DFT results

When Ga5N3Sb2 [R3m] is calculated with r2SCAN meta-GGA, the formation enthalpy is -0.2 eV per atom.

We ran MACE-MPA-0 (machine-learned potential) on magnesium hafnate [P4mm] (remark: doubtful: it relaxed to a cell whose proportions differ from the given one's by over 8%) and found that its formation enthalpy is -3.0 eV per atom.

When Cu₅Ir [R32] is calculated with HSE06 hybrid DFT, the formation enthalpy is 0.1 eV per atom.

We ran BLYP on Au6InSn2 [C2/m] (remark: doubtful: it includes the strain energy of another functional's geometry) and found that its formation enthalpy is 0.1 eV per atom.